Computed values

Compound & Space group & Case & Functional & Result & observed \\
\hline
lautite (CuAsS) & Pnma & Mn substituting for Cu, 1 in 8 & HSE06 & density of states N(E) averaged over approximately E$_F$ ± 0.4 eV 0.084 states/eV per atom; spin polarisation in the vicinity of the Fermi level -2.46 %; net spin magnetisation per cell 4.846 μB; largest single-site spin moment (m$_{max}$) 4.370 μB & - \\
Sr$_4$Ca$_3$ & - & (110) thin film, approximately 10 Å thick, {110} in cubic notation, with scandium replacing the outermost calcium & r2SCAN & density of states N(E) averaged over approximately E$_F$ ± 0.2 eV 2.024 states/eV per atom & - \\
ZrSnS4 & P21/m & sheet, 2 layers & optB86b-vdW & conduction band minimum below the vacuum level 5.5 eV & - \\
Al$_5$P$_2$AsSb$_2$ & Imm2 & - & HSE06 & length of lattice vector a 4.091 Å; cell length b 20.48 Å; c-axis lattice parameter 5.780 Å & - \\
VW$_2$TaS$_8$ & P3m1 & - & r2SCAN+D3(BJ) & density of states N(E) averaged over approximately E$_F$ ± 0.4 eV 0.222 states/eV per atom; spin polarisation in the vicinity of the Fermi level -24.23 %; largest single-site spin moment (m$_{max}$) 0.980 μB & - \\
Mg4Te3SO16 & P-43m & - & SevenNet-l3i5 (machine-learned potential) & volume per atom 25 Å^3/atom & - \\
CdZnS$_2$ & I-42d & - & vdW-DF-cx & E$_{form}$ -0.8 eV per atom & - \\
Ag$_2$CdSiS$_2$Se$_2$ & Fmm2 & I-on-S substitution ($\mathrm{I_{S}}$), 1 in every 8 substituted & mBEEF & theoretical largest spacing between adjacent energy levels near the Fermi level 1.031 eV; theoretical HOMO-LUMO gap 0.000 eV & - \\
Pt3Li & R-3m & - & PBEsol & volume per atom 14 Å^3/atom & - \\
Pt$_7$NiSi$_8$ & Pm & Fe-on-Pt substitution ($\mathrm{Fe_{Pt}}$) (site 7 of 7), 1 in every 14 substituted & r2SCAN & density of states N(E) averaged over approximately E$_F$ ± 0.4 eV 0.236 states/eV per atom & - \\
Sr$_2$LuBiO$_6$ & C2/m & neutral antisite Bi on the Sr sublattice ($\mathrm{Bi_{Sr}}$), relative to the pure elements, supercell of 30 atoms & PBEsol & formation energy E$_f$ 4.4 eV & - \\
Zn$_2$TiO$_4$ & P4$_3$22 & Te-on-Zn substitution ($\mathrm{Te_{Zn}}$) (6-fold site), 1 in every 8 substituted & r2SCAN+D3(BJ)-ATM & theoretical largest spacing between adjacent energy levels near the Fermi level 1.339 eV; theoretical HOMO-LUMO gap 0.026 eV & undoped Zn2TiO4 (cubic inverse spinel, Fd-3m): optical gap 3.56 eV (direct Tauc plot, phase assigned within multiphase powder, diffuse reflectance Tauc plot) \\